Relaxed structures from a DFT study of Au at the coincidence interface of Cu(111) with Si-terminated 3C-SiC(111)

They can include metastable forms and reference structures, such as a clean host or a free molecule. Learned potentials proposed many of the starting structures, and made any amorphous part.

A periodic cell (AuC36Cu90Si36), relaxed in r2SCAN with the first 31 atoms held:
163
Lattice="8.8487 2.1895 0 -6.3205 6.5684 0 0 0 24.6907" pbc="T T T"
Si -6.311 6.565 21.035
Si -2.102 2.193 21.056
Si 0.854 2.906 21.062
Si 3.801 3.646 21.059
Si -4.214 4.379 21.062
Si -1.255 5.106 21.078
Si 1.691 5.828 21.056
Si -3.354 7.295 21.056
Si -0.404 8.031 21.062
C 4.23 1.941 21.624
C 2.111 4.128 21.624
C 5.064 4.869 21.624
C 1.278 1.195 21.674
C 7.186 2.686 21.674
C -0.829 3.401 21.689
C -2.945 5.589 21.689
C 0.008 6.327 21.689
C 2.941 7.057 21.674
Cu 1.317 2.078 23.549
Cu -1.25 2.238 23.498
Cu 6.401 2.279 23.549
Cu -0.014 4.308 23.487
Cu -2.566 4.429 23.487
Cu -3.741 6.535 23.498
Cu 1.226 6.544 23.498
Cu -6.311 6.565 23.499
Cu -1.185 6.579 23.487
Cu 3.686 6.581 23.549
Cu 3.895 2.175 23.578
Cu 2.481 4.3 23.578
Cu 5.029 4.463 23.578
Cu -0.007 1.453 0.895
Cu 2.558 1.458 0.904
Cu 5.1 1.457 0.898
Cu 1.256 3.618 0.897
Cu 3.802 3.648 0.913
Cu -1.279 3.651 0.872
Cu 6.32 3.665 0.904
Cu 0.018 5.814 0.872
Cu 2.528 5.82 0.903
Cu -5.043 5.855 0.895
Cu -2.503 5.855 0.872
Cu 5.05 5.867 0.898
Cu 1.287 8.015 0.895
Cu -1.25 5.107 2.944
Cu 0.024 7.289 2.95
Cu 1.28 0.732 2.953
Cu -2.523 2.929 2.953
Cu 0.002 2.916 2.951
Cu 2.542 2.913 2.961
Cu 5.076 2.919 2.961
Cu 7.597 2.919 2.953
Cu -3.776 5.121 2.95
Cu 1.274 5.097 2.953
Cu 3.803 5.112 2.961
Cu -2.501 7.298 2.952
Cu 2.544 7.297 2.953
Cu -1.258 2.195 5.008
Cu 1.279 2.187 5.007
Cu 3.82 2.189 5.009
Cu 6.341 2.188 5.007
Cu -2.513 4.385 5.019
Cu 0.013 4.373 5.02
Cu 2.543 4.366 5.01
Cu 5.066 4.384 5.009
Cu -6.303 6.568 5
Cu -3.764 6.573 5.006
Cu -1.238 6.566 5.019
Cu 1.284 6.556 5.008
Cu 3.809 6.569 5.006
Cu 0.012 1.46 7.04
Cu -5.028 5.841 7.039
Cu 1.287 8.016 7.04
Cu 2.571 1.468 7.053
Cu 5.093 1.465 7.078
Cu 1.284 3.629 7.079
Cu 3.813 3.646 7.08
Cu -1.255 3.652 7.088
Cu 6.321 3.661 7.055
Cu -2.497 5.846 7.087
Cu 0.025 5.824 7.087
Cu 2.548 5.81 7.053
Cu 5.064 5.845 7.079
Cu 1.319 0.756 9.044
Cu 7.568 2.928 9.044
Cu 2.566 7.254 9.044
Cu -2.542 2.939 9.142
Cu -0.001 2.906 9.13
Cu -3.761 5.135 9.128
Cu 1.291 5.06 9.14
Cu -2.463 7.319 9.14
Cu 0.048 7.278 9.129
Cu 2.568 2.913 9.154
Cu 5.077 2.931 9.155
Cu -1.237 5.107 9.174
Cu 3.809 5.095 9.153
Cu 6.276 2.122 11.199
Cu -1.343 2.205 11.175
Cu 1.268 2.28 11.199
Cu 1.33 6.467 11.17
Cu 3.912 6.54 11.194
Au -6.297 6.567 11.161
Cu -3.701 6.652 11.17
Cu 3.806 2.203 11.346
Cu -2.497 4.413 11.267
Cu -0.001 4.363 11.269
Cu 2.576 4.381 11.34
Cu 5.078 4.361 11.346
Cu -1.211 6.549 11.267
Si -1.255 5.106 13.429
Si 1.706 5.837 13.45
Si 2.952 0.737 13.451
Si 0.846 2.939 13.453
Si 3.802 3.647 13.472
Si -4.183 4.371 13.453
Si 6.747 4.365 13.45
Si -6.311 6.566 13.535
Si -0.428 8.009 13.453
C 1.271 1.229 14.12
C 4.218 1.942 14.121
C 7.16 2.663 14.12
C -0.842 3.404 14.11
C 2.117 4.138 14.121
C 5.07 4.859 14.121
C -2.935 5.6 14.109
C 0.013 6.315 14.109
C 2.973 7.046 14.12
Si 1.274 1.222 16.013
Si 4.22 1.944 16.018
Si 7.165 2.669 16.013
Si -0.837 3.403 16.007
Si 2.118 4.136 16.018
Si 5.067 4.86 16.018
Si -2.938 5.596 16.006
Si 0.01 6.319 16.006
Si 2.966 7.047 16.012
C -0.417 1.699 16.631
C 2.537 2.432 16.642
C 5.485 3.158 16.642
C -2.52 3.893 16.638
C 0.428 4.617 16.638
C 3.383 5.349 16.642
C -4.624 6.083 16.631
C -1.673 6.808 16.638
C 1.276 7.535 16.631
Si -0.414 1.701 18.524
Si 2.538 2.429 18.536
Si 5.487 3.161 18.536
Si -2.521 3.893 18.537
Si 0.429 4.616 18.537
Si 3.379 5.349 18.536
Si -4.624 6.08 18.523
Si -1.673 6.809 18.537
Si 1.273 7.537 18.524
C 3.801 3.646 19.15
C -6.311 6.565 19.143
C -2.093 2.189 19.153
C 0.849 2.909 19.156
C -4.209 4.382 19.155
C -1.255 5.106 19.17
C 1.69 5.838 19.153
C -3.362 7.29 19.153
C -0.405 8.026 19.156

A periodic cell (AuC36Cu90Si36), relaxed in r2SCAN with the first 31 atoms held:
163
Lattice="8.8487 2.1895 0 -6.3205 6.5684 0 0 0 24.6907" pbc="T T T"
Si -6.311 6.565 21.035
Si -2.102 2.193 21.056
Si 0.854 2.906 21.062
Si 3.801 3.646 21.059
Si -4.214 4.379 21.062
Si -1.255 5.106 21.078
Si 1.691 5.828 21.056
Si -3.354 7.295 21.056
Si -0.404 8.031 21.062
C 4.23 1.941 21.624
C 2.111 4.128 21.624
C 5.064 4.869 21.624
C 1.278 1.195 21.674
C 7.186 2.686 21.674
C -0.829 3.401 21.689
C -2.945 5.589 21.689
C 0.008 6.327 21.689
C 2.941 7.057 21.674
Cu 1.317 2.078 23.549
Cu -1.25 2.238 23.498
Cu 6.401 2.279 23.549
Cu -0.014 4.308 23.487
Cu -2.566 4.429 23.487
Cu -3.741 6.535 23.498
Cu 1.226 6.544 23.498
Cu -6.311 6.565 23.499
Cu -1.185 6.579 23.487
Cu 3.686 6.581 23.549
Cu 3.895 2.175 23.578
Cu 2.481 4.3 23.578
Cu 5.029 4.463 23.578
Cu -0.02 1.483 0.895
Cu 2.547 1.49 0.906
Cu 5.089 1.486 0.902
Cu 1.245 3.65 0.897
Cu -1.29 3.681 0.869
Cu 3.791 3.677 0.914
Cu 6.308 3.693 0.904
Cu 0.006 5.844 0.873
Cu -5.056 5.886 0.894
Cu -2.515 5.886 0.871
Cu 2.516 5.851 0.904
Cu 5.037 5.897 0.894
Cu 1.274 8.044 0.899
Cu -2.546 2.988 2.947
Cu -0.022 2.976 2.946
Cu -3.802 5.181 2.946
Cu -1.275 5.168 2.938
Cu 1.252 0.792 2.952
Cu 2.52 2.974 2.962
Cu 5.054 2.976 2.965
Cu 7.572 2.977 2.956
Cu 1.253 5.158 2.953
Cu 3.782 5.17 2.961
Cu 0.002 7.347 2.957
Cu -2.526 7.357 2.955
Cu 2.521 7.356 2.957
Cu -0.02 0.086 5.006
Cu -1.293 2.283 5.002
Cu 1.241 2.277 5.002
Cu 3.784 2.276 5.012
Cu 6.309 2.271 5.019
Cu -2.552 4.476 5.004
Cu -0.023 4.466 5.009
Cu 2.513 4.458 5.011
Cu 5.041 4.468 5.01
Cu 1.252 6.643 5.021
Cu -3.808 6.661 5.003
Cu -1.275 6.654 5.02
Cu 3.774 6.653 5.007
Cu -0.035 1.573 7.037
Cu 2.512 1.58 7.047
Cu -5.082 5.946 7.045
Cu 5.044 1.58 7.087
Cu -1.313 3.778 7.056
Cu 1.236 3.76 7.06
Cu 3.784 3.766 7.072
Cu 6.295 3.768 7.071
Cu -0.024 5.947 7.091
Cu 2.507 5.931 7.077
Cu -2.558 5.966 7.075
Cu 5.022 5.957 7.072
Cu 1.245 8.128 7.066
Cu 1.236 0.86 9.052
Cu 7.554 3.044 9.099
Cu -2.593 3.078 9.131
Cu -0.094 3.075 9.056
Cu 2.531 3.068 9.086
Cu -3.828 5.267 9.127
Cu -1.322 5.271 9.146
Cu 2.509 7.411 9.105
Cu -2.54 7.466 9.136
Cu 5.047 3.075 9.164
Cu 1.231 5.224 9.153
Cu 3.766 5.242 9.163
Cu -0.013 7.428 9.151
Cu -0.03 0.099 11.121
Cu -1.424 2.307 11.161
Cu 6.294 2.294 11.227
Au 1.155 2.424 11.206
Cu -0.134 4.633 11.224
Cu 1.274 6.708 11.213
Cu -3.788 6.77 11.171
Cu 3.823 6.754 11.224
Cu 3.789 2.4 11.284
Cu -2.574 4.569 11.268
Cu 2.525 4.624 11.322
Cu -1.3 6.77 11.268
Cu 5.018 4.545 11.386
Si 6.759 4.335 13.449
Si -1.236 5.077 13.432
Si 1.715 5.82 13.448
Si -0.414 7.985 13.442
Si 0.863 2.881 13.539
Si 3.81 3.629 13.468
Si -4.169 4.349 13.456
Si -3.349 7.265 13.46
Si 2.553 8.715 13.455
C 1.286 1.173 14.138
C 4.228 1.92 14.112
C 7.18 2.635 14.102
C -0.83 3.373 14.115
C 2.125 4.114 14.124
C 5.082 4.836 14.119
C -2.914 5.566 14.118
C 0.024 6.293 14.111
C 2.986 7.021 14.114
Si 1.283 1.186 16.021
Si 4.228 1.926 16.013
Si 7.179 2.649 16
Si -0.83 3.382 16.014
Si 2.126 4.119 16.023
Si 5.076 4.841 16.017
Si -2.926 5.573 16.012
Si 0.019 6.302 16.006
Si 2.975 7.031 16.007
C -0.408 1.678 16.631
C 2.543 2.412 16.639
C 5.497 3.139 16.635
C -2.512 3.872 16.643
C 0.435 4.6 16.64
C 3.391 5.332 16.641
C -4.613 6.056 16.639
C -1.665 6.792 16.638
C 1.285 7.518 16.627
Si -0.409 1.688 18.524
Si 2.543 2.418 18.535
Si 5.493 3.149 18.532
Si -2.516 3.881 18.54
Si 0.433 4.606 18.538
Si 3.384 5.338 18.536
Si -4.619 6.066 18.528
Si -1.668 6.799 18.537
Si 1.279 7.527 18.522
C 3.806 3.636 19.147
C -6.306 6.555 19.144
C -2.089 2.178 19.153
C 0.853 2.899 19.155
C -4.205 4.37 19.158
C -1.251 5.097 19.17
C 1.694 5.829 19.152
C -3.358 7.28 19.154
C -0.4 8.017 19.154

A periodic cell (AuC36Cu90Si36), relaxed in r2SCAN with the first 31 atoms held:
163
Lattice="8.8487 2.1895 0 -6.3205 6.5684 0 0 0 24.6907" pbc="T T T"
Si -6.311 6.565 21.035
Si -2.102 2.193 21.056
Si 0.854 2.906 21.062
Si 3.801 3.646 21.059
Si -4.214 4.379 21.062
Si -1.255 5.106 21.078
Si 1.691 5.828 21.056
Si -3.354 7.295 21.056
Si -0.404 8.031 21.062
C 4.23 1.941 21.624
C 2.111 4.128 21.624
C 5.064 4.869 21.624
C 1.278 1.195 21.674
C 7.186 2.686 21.674
C -0.829 3.401 21.689
C -2.945 5.589 21.689
C 0.008 6.327 21.689
C 2.941 7.057 21.674
Cu 1.317 2.078 23.549
Cu -1.25 2.238 23.498
Cu 6.401 2.279 23.549
Cu -0.014 4.308 23.487
Cu -2.566 4.429 23.487
Cu -3.741 6.535 23.498
Cu 1.226 6.544 23.498
Cu -6.311 6.565 23.499
Cu -1.185 6.579 23.487
Cu 3.686 6.581 23.549
Cu 3.895 2.175 23.578
Cu 2.481 4.3 23.578
Cu 5.029 4.463 23.578
Cu 0.01 1.429 0.896
Cu 2.575 1.435 0.902
Cu 5.118 1.436 0.896
Cu -1.261 3.628 0.874
Cu 1.272 3.595 0.897
Cu 3.819 3.625 0.914
Cu 6.338 3.642 0.907
Cu -5.024 5.831 0.895
Cu -2.485 5.833 0.871
Cu 0.036 5.791 0.87
Cu 2.548 5.796 0.904
Cu 5.069 5.844 0.9
Cu 1.306 7.992 0.894
Cu -3.737 5.076 2.95
Cu -1.215 5.063 2.94
Cu 1.309 5.052 2.949
Cu 0.06 7.246 2.945
Cu -2.466 7.255 2.948
Cu 1.315 0.686 2.953
Cu -2.486 2.881 2.959
Cu 0.036 2.868 2.953
Cu 2.574 2.868 2.961
Cu 5.109 2.874 2.965
Cu 7.632 2.873 2.957
Cu 3.84 5.066 2.964
Cu 2.582 7.252 2.952
Cu -1.205 2.123 5.021
Cu 1.327 2.114 5.009
Cu 3.864 2.123 5.011
Cu 6.391 2.122 5.011
Cu -2.456 4.317 5.02
Cu 0.065 4.304 5.012
Cu 2.596 4.301 5.007
Cu 5.121 4.314 5.021
Cu -6.248 6.5 5.002
Cu -3.708 6.507 5.003
Cu -1.185 6.502 5.009
Cu 1.337 6.491 5
Cu 3.868 6.503 5.005
Cu 2.623 5.737 7.045
Cu -4.947 5.758 7.036
Cu 1.355 7.933 7.037
Cu 0.08 1.36 7.061
Cu 2.628 1.37 7.067
Cu 5.145 1.381 7.072
Cu 1.351 3.531 7.061
Cu -1.178 3.557 7.094
Cu 3.876 3.559 7.085
Cu 6.395 3.564 7.081
Cu 0.094 5.737 7.064
Cu -2.419 5.76 7.08
Cu 5.146 5.755 7.081
Cu 2.677 7.205 9.038
Cu 1.383 0.626 9.099
Cu 0.096 2.774 9.139
Cu 7.669 2.8 9.101
Cu 1.38 4.931 9.072
Cu -3.655 5.027 9.118
Cu 3.902 5.002 9.141
Cu 0.108 7.188 9.081
Cu -2.44 2.82 9.161
Cu 2.646 2.783 9.151
Cu 5.148 2.822 9.163
Cu -1.14 4.991 9.162
Cu -2.393 7.202 9.155
Cu -6.194 6.493 11.119
Cu -1.201 2.028 11.2
Cu 6.392 2.024 11.193
Cu 1.355 2.073 11.245
Au 1.469 6.371 11.199
Cu -3.675 6.505 11.199
Cu 4.05 6.48 11.165
Cu 0.102 4.158 11.256
Cu 2.753 4.156 11.264
Cu 5.207 4.241 11.318
Cu -2.38 4.276 11.266
Cu -1.161 6.402 11.266
Cu 3.925 2.026 11.395
Si -2.111 2.197 13.442
Si 0.829 2.961 13.445
Si -1.281 5.124 13.442
Si -0.003 0.03 13.452
Si 2.929 0.756 13.457
Si 5.873 1.463 13.463
Si 3.793 3.67 13.464
Si -4.202 4.402 13.45
Si 1.681 5.879 13.535
C 1.252 1.253 14.111
C 4.199 1.966 14.121
C 7.152 2.682 14.103
C -0.857 3.424 14.112
C 2.103 4.164 14.115
C 5.058 4.884 14.112
C -2.955 5.623 14.12
C -0.019 6.337 14.135
C 2.961 7.087 14.124
Si 1.259 1.238 16.006
Si 4.208 1.96 16.019
Si 7.159 2.683 16.001
Si -0.848 3.419 16.008
Si 2.108 4.151 16.018
Si 5.058 4.877 16.011
Si -2.952 5.614 16.013
Si -0.01 6.336 16.024
Si 2.956 7.075 16.014
C -0.428 1.714 16.628
C 2.524 2.447 16.639
C 5.478 3.173 16.634
C -2.531 3.908 16.638
C 0.418 4.631 16.641
C 3.373 5.367 16.636
C -4.635 6.104 16.636
C -1.69 6.826 16.648
C 1.264 7.551 16.632
Si -0.42 1.709 18.522
Si 2.531 2.438 18.535
Si 5.482 3.17 18.532
Si -2.528 3.902 18.537
Si 0.423 4.624 18.539
Si 3.373 5.358 18.533
Si -4.631 6.091 18.526
Si -1.681 6.819 18.542
Si 1.267 7.547 18.524
C 0.003 0.005 19.144
C 3.796 3.654 19.146
C 2.952 0.731 19.156
C 5.91 1.466 19.156
C -2.099 2.197 19.152
C 0.843 2.916 19.155
C -4.215 4.391 19.155
C -1.261 5.114 19.171
C 1.685 5.846 19.153

A periodic cell (AuC36Cu90Si36), relaxed in r2SCAN with the first 31 atoms held:
163
Lattice="8.8487 2.1895 0 -6.3205 6.5684 0 0 0 24.6907" pbc="T T T"
Si -6.311 6.565 21.035
Si -2.102 2.193 21.056
Si 0.854 2.906 21.062
Si 3.801 3.646 21.059
Si -4.214 4.379 21.062
Si -1.255 5.106 21.078
Si 1.691 5.828 21.056
Si -3.354 7.295 21.056
Si -0.404 8.031 21.062
C 4.23 1.941 21.624
C 2.111 4.128 21.624
C 5.064 4.869 21.624
C 1.278 1.195 21.674
C 7.186 2.686 21.674
C -0.829 3.401 21.689
C -2.945 5.589 21.689
C 0.008 6.327 21.689
C 2.941 7.057 21.674
Cu 1.317 2.078 23.549
Cu -1.25 2.238 23.498
Cu 6.401 2.279 23.549
Cu -0.014 4.308 23.487
Cu -2.566 4.429 23.487
Cu -3.741 6.535 23.498
Cu 1.226 6.544 23.498
Cu -6.311 6.565 23.499
Cu -1.185 6.579 23.487
Cu 3.686 6.581 23.549
Cu 3.895 2.175 23.578
Cu 2.481 4.3 23.578
Cu 5.029 4.463 23.578
Cu -0.008 1.457 0.896
Cu 2.558 1.464 0.905
Cu 5.1 1.462 0.9
Cu 1.256 3.622 0.899
Cu -1.279 3.655 0.872
Cu 3.802 3.652 0.915
Cu 6.32 3.668 0.906
Cu 0.018 5.819 0.872
Cu 2.529 5.825 0.905
Cu -5.043 5.86 0.895
Cu -2.503 5.86 0.872
Cu 5.05 5.872 0.899
Cu 1.287 8.019 0.897
Cu -1.25 5.117 2.941
Cu 1.278 0.741 2.956
Cu -2.524 2.936 2.955
Cu 0 2.924 2.952
Cu 2.541 2.922 2.966
Cu 5.075 2.927 2.968
Cu 7.595 2.927 2.957
Cu -3.775 5.132 2.951
Cu 1.276 5.106 2.953
Cu 3.805 5.12 2.965
Cu -2.502 7.309 2.953
Cu 0.025 7.298 2.952
Cu 2.546 7.307 2.956
Cu 0.016 0.012 5.005
Cu -1.259 2.206 5.013
Cu 1.275 2.201 5.01
Cu 3.815 2.202 5.019
Cu 6.341 2.198 5.016
Cu -2.511 4.398 5.014
Cu 0.013 4.388 5.015
Cu 2.546 4.382 5.015
Cu 5.068 4.394 5.02
Cu -3.768 6.59 5.008
Cu -1.239 6.581 5.014
Cu 1.286 6.569 5.01
Cu 3.814 6.583 5.008
Cu 0.009 1.47 7.049
Cu -5.031 5.859 7.046
Cu 2.553 1.485 7.068
Cu 5.085 1.481 7.084
Cu -1.252 3.668 7.083
Cu 1.285 3.654 7.074
Cu 3.814 3.663 7.094
Cu 6.329 3.667 7.075
Cu 0.024 5.848 7.077
Cu 2.559 5.842 7.06
Cu -2.505 5.867 7.074
Cu 5.075 5.859 7.079
Cu 1.289 8.032 7.053
Cu 1.29 0.753 9.086
Cu -2.524 2.946 9.145
Cu 0.013 2.902 9.105
Cu 7.595 2.924 9.095
Cu -1.265 5.146 9.133
Cu 1.314 5.115 9.109
Cu -3.772 5.151 9.121
Cu -2.49 7.346 9.136
Cu 0.044 7.31 9.129
Cu 2.568 7.309 9.087
Cu 2.561 2.938 9.161
Cu 5.082 2.948 9.173
Cu 3.826 5.126 9.156
Cu 0.03 0.018 11.109
Cu -1.324 2.133 11.183
Cu 1.28 2.176 11.209
Cu 6.346 2.154 11.214
Cu -1.25 6.65 11.242
Cu 1.383 6.602 11.183
Cu 3.866 6.621 11.198
Cu -3.761 6.654 11.168
Cu 3.811 2.223 11.34
Cu -2.577 4.433 11.253
Au 0.005 4.391 11.323
Cu 2.632 4.414 11.309
Cu 5.092 4.385 11.349
Si 2.951 0.735 13.439
Si -4.18 4.372 13.445
Si -6.314 6.562 13.439
Si 0.832 2.938 13.482
Si 3.797 3.645 13.464
Si 6.746 4.35 13.458
Si -1.24 5.092 13.479
Si 1.711 5.846 13.454
Si -0.427 8.002 13.45
C 1.265 1.22 14.101
C 4.217 1.94 14.114
C 7.167 2.651 14.109
C -0.855 3.386 14.146
C 2.113 4.139 14.118
C 5.066 4.857 14.114
C -2.93 5.599 14.105
C 0.017 6.314 14.122
C 2.979 7.055 14.106
Si 1.27 1.216 16.001
Si 4.219 1.942 16.012
Si 7.17 2.662 16.003
Si -0.843 3.394 16.028
Si 2.116 4.135 16.017
Si 5.065 4.858 16.014
Si -2.937 5.594 16.008
Si 0.013 6.319 16.015
Si 2.967 7.052 16
C -0.416 1.691 16.635
C 2.534 2.428 16.634
C 5.488 3.155 16.634
C -2.525 3.891 16.644
C 0.427 4.614 16.643
C 3.381 5.35 16.636
C -4.623 6.082 16.626
C -1.673 6.808 16.639
C 1.279 7.533 16.631
Si -0.413 1.696 18.525
Si 2.537 2.427 18.532
Si 5.487 3.159 18.531
Si -2.524 3.892 18.54
Si 0.429 4.614 18.539
Si 3.378 5.348 18.532
Si -4.624 6.079 18.521
Si -1.673 6.808 18.537
Si 1.275 7.536 18.523
C 3.801 3.645 19.145
C -6.31 6.563 19.144
C -2.093 2.187 19.152
C 0.849 2.907 19.155
C -4.211 4.382 19.156
C -1.256 5.105 19.17
C 1.69 5.837 19.153
C -3.362 7.289 19.152
C -0.404 8.025 19.154

A periodic cell (AuC36Cu90Si36), relaxed in r2SCAN with the first 31 atoms held:
163
Lattice="8.8487 2.1895 0 -6.3205 6.5684 0 0 0 24.6907" pbc="T T T"
Si -6.311 6.565 21.035
Si -2.102 2.193 21.056
Si 0.854 2.906 21.062
Si 3.801 3.646 21.059
Si -4.214 4.379 21.062
Si -1.255 5.106 21.078
Si 1.691 5.828 21.056
Si -3.354 7.295 21.056
Si -0.404 8.031 21.062
C 4.23 1.941 21.624
C 2.111 4.128 21.624
C 5.064 4.869 21.624
C 1.278 1.195 21.674
C 7.186 2.686 21.674
C -0.829 3.401 21.689
C -2.945 5.589 21.689
C 0.008 6.327 21.689
C 2.941 7.057 21.674
Cu 1.317 2.078 23.549
Cu -1.25 2.238 23.498
Cu 6.401 2.279 23.549
Cu -0.014 4.308 23.487
Cu -2.566 4.429 23.487
Cu -3.741 6.535 23.498
Cu 1.226 6.544 23.498
Cu -6.311 6.565 23.499
Cu -1.185 6.579 23.487
Cu 3.686 6.581 23.549
Cu 3.895 2.175 23.578
Cu 2.481 4.3 23.578
Cu 5.029 4.463 23.578
Cu -0.015 1.478 0.897
Cu 2.55 1.484 0.905
Cu 5.093 1.48 0.9
Cu 1.249 3.644 0.898
Cu -1.287 3.675 0.87
Cu 3.796 3.672 0.914
Cu 6.313 3.687 0.904
Cu 0.01 5.838 0.874
Cu 2.52 5.845 0.905
Cu -5.051 5.88 0.895
Cu -2.511 5.88 0.871
Cu 5.042 5.891 0.896
Cu 1.279 8.039 0.899
Cu -0.014 2.966 2.949
Cu -3.793 5.169 2.949
Cu -1.267 5.155 2.94
Cu 1.262 0.781 2.956
Cu -2.537 2.975 2.95
Cu 2.527 2.964 2.962
Cu 5.062 2.965 2.963
Cu 7.583 2.966 2.957
Cu 1.26 5.148 2.953
Cu 3.79 5.161 2.965
Cu -2.519 7.346 2.951
Cu 0.011 7.335 2.955
Cu 2.53 7.346 2.96
Cu -0.006 0.071 5.012
Cu -1.278 2.265 5.008
Cu 1.254 2.263 5.004
Cu 3.794 2.26 5.008
Cu 6.321 2.255 5.014
Cu 2.523 4.445 5.011
Cu -2.539 4.454 5.011
Cu -0.012 4.451 5.012
Cu 5.051 4.45 5.01
Cu -3.793 6.644 5.006
Cu -1.265 6.638 5.014
Cu 1.264 6.628 5.021
Cu 3.789 6.639 5.016
Cu -0.013 1.555 7.049
Cu 2.525 1.558 7.051
Cu 5.057 1.557 7.075
Cu -1.287 3.75 7.071
Cu 1.245 3.744 7.061
Cu 3.788 3.743 7.072
Cu 6.313 3.746 7.066
Cu -5.061 5.933 7.057
Cu -2.536 5.934 7.074
Cu -0.011 5.931 7.086
Cu 2.523 5.915 7.081
Cu 5.04 5.927 7.082
Cu 1.262 8.112 7.066
Cu 1.254 0.855 9.087
Cu -2.554 3.049 9.142
Cu -0.043 3.036 9.105
Cu 2.489 3.048 9.086
Cu 7.579 3.028 9.101
Cu 5.075 3.056 9.123
Cu -3.805 5.231 9.125
Cu 1.241 5.211 9.147
Cu -2.523 7.407 9.11
Cu 0.006 7.413 9.142
Cu 2.531 7.397 9.106
Cu -1.281 5.228 9.157
Cu 3.78 5.213 9.168
Cu 0.005 0.116 11.115
Cu -1.322 2.284 11.18
Cu 6.361 2.272 11.239
Cu 1.135 2.374 11.158
Cu -3.824 6.719 11.17
Cu 1.289 6.697 11.203
Cu 3.837 6.731 11.213
Au 3.739 2.388 11.311
Cu -2.527 4.548 11.26
Cu -0.059 4.51 11.253
Cu 2.464 4.618 11.309
Cu -1.238 6.679 11.262
Cu 5.095 4.592 11.373
Si 0.835 2.912 13.443
Si 6.76 4.34 13.447
Si -4.178 4.353 13.446
Si -1.244 5.085 13.429
Si 1.716 5.822 13.443
Si -6.297 6.543 13.438
Si 3.802 3.604 13.524
Si -3.355 7.283 13.477
Si -0.406 7.983 13.471
C 1.276 1.206 14.102
C 7.182 2.642 14.106
C -0.842 3.384 14.114
C 2.115 4.113 14.113
C 5.074 4.834 14.109
C -2.925 5.574 14.112
C 0.025 6.288 14.116
C 2.981 7.033 14.104
C 4.24 1.907 14.164
Si 1.277 1.204 16
Si 4.232 1.921 16.043
Si 7.178 2.654 16.003
Si -0.834 3.387 16.007
Si 2.119 4.118 16.016
Si 5.072 4.843 16.017
Si -2.932 5.578 16.01
Si 0.018 6.301 16.012
Si 2.971 7.038 15.999
C -0.409 1.685 16.627
C 2.54 2.415 16.64
C 5.497 3.145 16.643
C -2.517 3.876 16.639
C 0.432 4.6 16.64
C 3.385 5.336 16.632
C -4.619 6.069 16.626
C 1.283 7.521 16.627
C -1.665 6.786 16.65
Si -0.41 1.691 18.522
Si 2.54 2.42 18.535
Si 5.493 3.153 18.537
Si -2.519 3.883 18.538
Si 0.432 4.606 18.538
Si 3.381 5.34 18.531
Si -4.622 6.071 18.521
Si -1.669 6.797 18.543
Si 1.277 7.529 18.521
C 3.804 3.639 19.146
C -6.308 6.558 19.142
C -2.089 2.182 19.154
C 0.851 2.9 19.156
C -4.208 4.375 19.154
C -1.252 5.095 19.172
C 1.693 5.831 19.151
C -3.359 7.282 19.153
C -0.401 8.018 19.156
